A (001)-oriented surface of MgAuZn (space group P4/nmm) was studied in DFT (r2SCAN), where its E_vac − EF equals 3.59 eV.